formula & space group & case & theory & remark & result \\
\hline
the reaction CH2C(O)CHC(CH2)O* + O* → CH2C(O)CHC(CH)O* + OH* on Ir(100) & - & - & harmonic transition-state theory on optB88-vdW//rev-vdW-DF2 & the same calculation in rev-vdW-DF2 missed its lab check on barriers & log₁₀(k_1/s⁻¹), forward step, per site with θ = 1 for each adsorbed reactant, T = 200 °C 1.8; log₁₀(k_1/s⁻¹), forward step, per site with θ = 1 for each adsorbed reactant, T = 300 °C 3.7; log₁₀(k_1/s⁻¹), forward step, per site with θ = 1 for each adsorbed reactant, T = 400 °C 5.1; log10 k_b (s⁻¹ per site, unit coverages) at 300 °C 3.4 \\
beta-N4Si3 & P63/m, no. 176 & hafnium-for-silicon substitution neighboring a carbon-for-silicon substitution, charge -1, spin 1/2, about Cs symmetry, nucleus: Si with 4 N at 1.73 to 1.78 Å, 2.89 Å from the atom with the most spin, mean of 2 alike & r²SCAN on HSE06 geometries & - & spin-up minus spin-down electron count in the atom's Voronoi cell 0.024 electrons \\
the second transition state in the aqueous cleavage of the In-As bond of In(OH)2(H2O)-AsH2 (a cluster model of InAs) by OH⁻ & - & 4 further explicit waters, etchant at 1 mol/L, hydrolysis; at this point: H transfer & ωB97M-V/SMD//B3LYP-D4 & - & Wiberg bond index (WBI) for the In-As bond to the departing group 0.05; intrinsic atomic orbital partial charge on the central indium atom 1.55 e; net atomic charge of the leaving As from IAO population analysis -0.37 e \\
CoSi2 & - & (597) surface, fluorite structure, unreconstructed, terrace ending in a whole Si-Co-Si layer, vicinal to (111), lowest-energy edge termination in PBEsol at midway chemical potentials, whose least coordinated atom is Si with 5 neighbours, with 1 more Si atom per period than the crystal and its terraces would have & RPBE on rescaled PBEsol geometries & not checked against measurements & E_surf (chemical potentials midway between the pure elements' limits) 1.53 J/m² \\
the reaction Si2Cl6* → SiCl2SiCl3* + Cl* on Ni/Si-terminated NiSi(010) (axes b < a < c) & - & - & RPBE//rev-vdW-DF2 & DFT didn't follow the whole path; the reactant is unbound in this method, so this means little & activation energy from the adsorbed reactant 0.83 eV \\
hydroxylated (-111) surface of monoclinic ZrO2 with 4.5 bridging OH groups per nm² & - & surface Zr atom (bonded to 6 O, and to O of the adsorbate; 1.5 Å below the adsorbate-free surface's top heavy atom) beside intact adsorbed BuPO3H2, areal coverage of 0.75 per square nanometer & HSE06 ΔSCF on r²SCAN+rVV10 geometries & its lab check passed, but had no case like this; its calibration, in a metal, may not carry over; at best metastable, as a reacted form is lower; less sure for a transition metal in a compound & binding energy E_b of the zirconium 3d5/2 level with respect to the vacuum level of the surface without adsorbates (calibrated to one measured line) 186.01 eV \\
Cu substituting for Co at the coincidence interface of Si-terminated CoSi2(111) with Ru(0001) & - & substituting on the most compressed Co site, one solute atom per 0.86 nm², matched at 7:13 surface cells, rotated by 5.2°, Ru strained by 2% and 2% & DFT-r2SCAN & not checked against measurements; an idealized interface, with no sites tried inside the Ru & segregation energy relative to a substitutional site in bulk CoSi2 (negative = favorable segregation) 0.08 eV \\
an O vacancy near the interface of orthorhombic HfO2(100) on amorphous SiO2 & - & 5.7 Å into the amorphous SiO2 from interface 1, at a site bonded to 2 Si & DFT-r2SCAN & one site in one model; a metastable level in HSE06; includes a wider rearrangement of the stack; not converged with the cell's size; the same calculation in HSE06 missed its lab check & trap energy above the o-HfO2 valence band maximum, 0/-1 transition 4.66 eV; trap energy above the o-HfO2 valence band maximum, -1/-2 transition 4.19 eV \\
a bilayer of H-WSTe (S-W-Te from the bottom) in AbA BcB stacking & - & sites lettered from the bottom, anions in capitals & optB86b-vdW & not checked against measurements; rough, as the gap is nearly or fully closed & valence band edge referenced to the upper vacuum level -3.351 eV; conduction band edge E_c relative to the vacuum level on the upper side -3.205 eV \\
In-Zn-O in the amorphous phase (In:Zn at. ratio 1:2) & - & O atom (bonded to 1 In and 3 Zn; 3.21 Å from the defect) at interstitial H (charge -1; as a hydroxyl; nearest metals Zn at 2.7 Å, In at 2.7 Å, Zn at 2.8 Å, Zn at 3.1 Å and Zn at 3.1 Å) & DFT-r2SCAN & such values missed their lab check; a learned potential made the glass; it may ionize in a larger cell; metals trap two of the electrons, and in HSE06 such forms are almost never as stable as charge +1; includes a lasting rearrangement of the glass & ¹⁷O quadrupole coupling C_Q (eQV_zz/h) -1.71 MHz; quadrupolar asymmetry parameter η_Q 0.80 \\
In-Ga-Zn oxide (amorphous, 3:1:1 metal atomic ratio) & - & In atom (bonded to 5 O at 2.06 to 2.18 Å), undefected host, quenched structure no. 6 & HSE06 on r²SCAN geometries & such values missed their lab check, which had only other elements; a learned potential made the glass & ¹¹⁵In C_Q 118 MHz \\
monoclinic HfO2 & - & silicon-for-hafnium substitution neighboring a sulfur-for-oxygen substitution, charge -1, spin 1/2, on the O site with 4 Hf at a mean 2.20 Å, about C1 symmetry, nucleus: S with 1 Si at 2.26 Å and 3 Hf at 2.46 to 2.50 Å, part of the defect, 2.26 Å from the atom with the most spin & r²SCAN on HSE06 geometries & this charge is never the stable one; the isotropic part lacks core polarization & ³³S hfcc a_iso 115 MHz; anisotropic ³³S hyperfine parameter b (A∥ = a + 2b) 4.04 MHz \\
CH3 adlayer on Al-terminated D0_23 ZrAl3(110) & - & surface cell area 1.47 nm² & RPBE//rev-vdW-DF2 & not checked against measurements; the surface itself rearranges & average binding energy per adsorbate at 6.8 per nm², with negative meaning bound -1.58 eV; average binding energy per adsorbate at 10.2 per nm², with negative meaning bound -1.28 eV \\
cubic InP & F-43m, no. 216 & (111) cleavage, complementary In- and P-terminated surfaces, initial interplanar distance 2.56 Å at the cleavage plane & DFT-r2SCAN & - & traction at a rigid opening displacement of 0.15 Å 8.44 GPa; traction at a rigid opening displacement of 0.3 Å 13.0 GPa; traction at a rigid opening displacement of 0.45 Å 15.1 GPa; traction at a rigid opening displacement of 0.6 Å 15.7 GPa; traction at a rigid opening displacement of 0.8 Å 15.3 GPa; traction at a rigid opening displacement of 1.05 Å 13.6 GPa \\
In-Ga-O in the amorphous phase (In:Ga at. ratio 1:5) & - & O atom (bonded to 1 In and 2 Ga; 2.80 Å from the defect) at interstitial H (charge +1; as a hydroxyl; nearest metals Ga at 2.3 Å, Ga at 2.5 Å, Ga at 2.6 Å, Ga at 2.7 Å and Ga at 2.9 Å) & HSE06 on r²SCAN geometries & such values missed their lab check; a learned potential made the glass & ¹⁷O quadrupole coupling C_Q (eQV_zz/h) 4.73 MHz \\
P on In's site near the interface of Al2O3 on In-terminated InP(001) & - & 0.4 Å into the InP from interface 1, the upper cation-terminated (001) face of InP against Al2O3, at a site bonded to 3 O + 2 P & DFT-r2SCAN & one site in one model; one charge is only metastable; the same calculation in HSE06 missed its lab check & trap energy E_T − E_V for the -1/-2 transition, with respect to the InP valence band 1.25 eV \\
Ga dangling bond with N_3 back-bonding and an added H, near the SiO2-on-GaN(1-100) interface & - & 0.7 Å from interface 2 on the GaN side & HISS & one site in one model; shallow levels aren't counted; a lower structure may be missing; a form with H as a separate proton is probably lower & equilibrium defect charge state across the full band gap of GaN 0.00 e \\
a single Ir adatom at a close-packed step of Nb(110) & - & - & transition-state theory on r²SCAN+rVV10 with PBEsol's prefactor & this method missed its lab check on barriers; the adatom is metastable, as it's lower once it enters or rearranges the surface; the program warned about an electronic state; the slab's magnetism may be an artefact & rate constant k(25 °C) per path for terrace hops 270 s⁻¹; rate constant k(100 °C) per path for terrace hops 23000 s⁻¹; rate constant k(250 °C) per path for terrace hops 3.7e+06 s⁻¹; rate constant k(400 °C) per path for terrace hops 6.2e+07 s⁻¹ \\
lone Bi adatom on the H-terminated diamond(111) surface, one H per top-layer C atom & - & - & transition-state theory on PBEsol & the same calculation in r2SCAN+rVV10 missed its lab check on barriers; a barrier under about 0.01 eV isn't resolved; the prefactor is assumed, and may be tenfold off; only a scale, as the barrier is under 3 kT & adatom hop rate per path along the easy diffusion direction at 25 °C 6e+12 s⁻¹; adatom hop rate per path along the easy diffusion direction at 100 °C 7.5e+12 s⁻¹; adatom hop rate per path along the easy diffusion direction at 250 °C 1.1e+13 s⁻¹; adatom hop rate per path along the easy diffusion direction at 400 °C 1.4e+13 s⁻¹ \\
c-SrTiO3:La (Pm-3m) with La_Sr on 6.25% of Sr sites, 1.0×10²¹ cm⁻³ & - & periodic dopants in charge state q = 0, undoped lattice parameters from r2SCAN, w/o SOC & LAK on r²SCAN geometries & the same calculation in HSE06 missed its lab check; forms that distort the whole host were lower & Fermi level relative to the valence band maximum 2.758 eV; conduction-electron optical mass m_opt 0.782 m_e; unscreened plasma energy ħω_p 1.36 eV \\
4H-CSi & - & vacant silicon site neighboring a germanium-for-silicon substitution, at two h-type Si lattice sites, spin moment 3 μB in the -1 charge state and 2 μB in the -2 charge state, the -2 state being metastable rather than the lowest-energy form & DFT-r2SCAN & the spin is unsure; the pair isn't bound at some charges; such values missed their lab check & Franck–Condon relaxation energy in charge state -1 after a vertical transition from charge state -2 0.31 eV; S (q = -1, from the q = -2 geometry) 4.6; effective vibrational energy ħΩ of the charge -1 state along the -1/-2 configuration coordinate 59 meV; Franck–Condon relaxation energy in charge state -2 after a vertical transition from charge state -1 0.30 eV; S (q = -2, from the q = -1 geometry) 4.2; effective vibrational energy ħΩ of the charge -2 state along the -1/-2 configuration coordinate 61 meV \\
adsorbate-free Al(111) surface & - & ordered monolayer of the phosphonic acid C12H24F3O3P (R-PO(OH)2 → RPO3H* + ½ H2, R = 12,12,12-trifluorododecyl), packing density 4.15 molecules/nm², 2 per supercell & rev-vdW-DF2 & not checked against measurements & Φ_bare 4.23 eV \\
InGaZnO4 (amorphous, low density, 5.24 g/cm³) & - & O atom (bonded to 2 Ga and 1 Zn; 2.50 Å from the defect) at an O vacancy with one H 3.1 Å away (charge -1; as H on metal; the missing O was bonded to 1 In, 2 Ga and 1 Zn; the metals nearest to the vacant site are Zn at 1.6 Å, In at 2.0 Å, Ga at 2.3 Å, In at 3.2 Å and Ga at 3.4 Å) & DFT-r2SCAN & not checked against measurements; a learned potential made the glass; it may ionize in a larger cell; metals trap two of the electrons, and in HSE06 such forms are almost never as stable as charge +1; without the cell's charged background, about 0.2 eV higher per unit of positive charge; with the core hole its sign may differ & ΔE_B(O 1s, initial state) with respect to the pristine-film O average 0.32 eV; initial-state O 1s core-level binding energy shift relative to the same atom in the defect-free structure 0.30 eV \\
(0001) surface of ruthenium with every fcc hollow occupied by one hydrogen atom & - & C atom (bonded to 3 H and C; one of 6 alike) of intact adsorbed SiH2(NHtBu)2, areal coverage of 0.63 per square nanometer & RPBE ΔSCF on r²SCAN+rVV10 geometries & its lab check passed, but had no case like this; at best metastable, as a reacted form is lower; the hole is probably overscreened in this small cell; a charge-transfer final state, so the main line may lie higher & C 1s binding energy (referenced to the Fermi level, calibrated to one measured line) 285.05 eV \\